Computed values

Task: estimate the r²SCAN result for a dilute Co impurity in hexagonal AlB2 (space group #191) (remark: it replaces Al; with a chemical potential of 0.0 eV for the replaced atom).
Answer: enthalpy of dissolution of the solute from its elemental form -0.09 eV

Q: What does r2SCAN+rVV10 with HSE06 band edges give for a native arsenic interstitial in cubic In7AlAs8 (space group #216) (optimal growth conditions for forming the defect)?
A: The formation energy for E_F in the middle of the band gap is 2.49 eV.

Q: What does r²SCAN give for a neutral zinc monovacancy in stannite-type Cu2ZnSnS4 (μ_Zn at the Zn-rich limit)?
A: The defect formation energy is 2.15 eV.

Q: What does r²SCAN give for the (100) surface of Ba2TbNbO6 (space group I4/m) (ending in O over O and Ba2TbNbO2) (remark: 4f levels left out)?
A: The occupied surface-state energy relative to the VBM is 0.37 eV and the isotropic surface stress f (tensile positive) is 0.2 N/m.